{"formula": "monoclinic hafnium oxide", "sg": "P2₁/c, No. 14", "case": "hydrogen at an interstitial site, charge +1", "xc": "r²SCAN", "atoms-in-molecules (AIM) charge of one hafnium atom 2.7 Å from the defect's center [e]": 2.66, "atoms-in-molecules (AIM) charge of one oxygen atom 2.7 Å from the defect's center [e]": -1.30, "average partial charge from Bader analysis of 2 oxygen atoms 2.8 Å away from the defect center [e]": -1.33, "atoms-in-molecules (AIM) charge of one hafnium atom 2.9 Å from the defect's center [e]": 2.65, "atoms-in-molecules (AIM) charge of one oxygen atom 2.9 Å from the defect's center [e]": -1.35, "average partial charge from Bader analysis of 2 hafnium atoms 3.0 Å away from the defect center [e]": 2.65}
{"formula": "amorphous SiO₂ after drying, with 1.4 free OH/nm² and exposed, strained Si centers", "case": "Hf atom (in C3H9HfO3; bonded to 3 O, and to 3 O of the surface) of reacted Hf(OMe)4 (split into C3H9HfO3 (on O and Si) and CH3O (on Si)), coverage 0.69 per nm²", "xc": "r²SCAN on r²SCAN+rVV10 geometries", "remark": "one small patch, and a learned potential made the glass; the surface is metastable, as it has a lower form; other products may be lower", "ground-state partial charge on Hf from Bader analysis [e]": 2.62, "Bader charge on core-ionised Hf, counting the hole's positive charge [e]": 2.78, "number of electrons gained by the adsorbate on core-hole formation from Bader analysis, which overestimates the charge transfer": 0.37}